Crystal; System; Theory; Remark; Depth of the projectile (at 0.8 fs) [Å]; Depth of the projectile (at 5 fs) [Å]; Depth of the projectile (at 9.2 fs) [Å]; Depth of the projectile (at 13.5 fs) [Å]; Depth of the projectile (at 17.9 fs) [Å]; Depth of the projectile (at 22.5 fs) [Å]
Si(111), with one H on each top Si atom, after 7.8 exchanges per nm² of H for Cl; one impact of a neutral 50 eV Ar atom, incident along the normal, on a line that passes 1.72 Å from Cl 2.1 Å above the top and 1.72 Å from Si at the top, slab at 0 K, depths below the host's highest atom, negative above it; r²SCAN molecular dynamics; "the slab is thin for this impact; one trajectory, not a mean"; -5.33; -4.68; -4.03; -3.39; -2.74; -2.10